DFT results

Si (Fd-3m, cubic), Ga on an interstitial site at the 90° Lomer dislocation, Burgers vector 1/2⟨110⟩, line along ⟨110⟩, glide plane (001), core structure: 5/7 ring, one defect per 15.4 Å of line by HSE06 on r²SCAN geometries (remark: the same calculation in r2SCAN missed its lab check; the crystal between the cell's cores is strongly sheared) → defect–dislocation binding energy for q = +1, positive for attraction 1.49 eV
Nb (Im-3m), In on Nb's site at the 1/2⟨111⟩ screw dislocation, Burgers vector 1/2⟨111⟩, line along ⟨111⟩, one defect per 8.5 Å of line by r²SCAN on PBEsol geometries (remark: this method missed its lab check in other metals; only the best place tried, as it's hardly bound or is repelled) → segregation energy to the dislocation, sign chosen so that positive means attraction -0.09 eV